DFT-r2SCAN predicts that CsLaO2 (space group #194) has an ion-clamped dielectric constant (r²SCAN) of 3.85.

DFT-r2SCAN predicts that Na2LiBe2F7 (space group P-421m) has an ion-clamped dielectric constant (r²SCAN) of 1.78.

DFT-r2SCAN gives KSn2Ta3O10 (space group #123) an ion-clamped dielectric constant (r²SCAN) of 4.85.

DFT-r2SCAN gives Cs3Au3Sb2 (space group #166) an ion-clamped dielectric constant (r²SCAN) of 7.30.

DFT-r2SCAN predicts that Tl2TeO3 (thallium(I) tellurite) (space group #31) has an ion-clamped dielectric constant (r²SCAN) of 4.94.

DFT-r2SCAN predicts that K4Ta4Si3O18 (space group #215) has an ion-clamped dielectric constant (r²SCAN) of 3.56.

DFT-r2SCAN gives Na2TaNbO6 (space group R3) an ion-clamped dielectric constant (r²SCAN) of 4.77.

DFT-r2SCAN predicts that La2AgSeBr5 (space group Pm) has an ion-clamped dielectric constant (r²SCAN) of 5.11.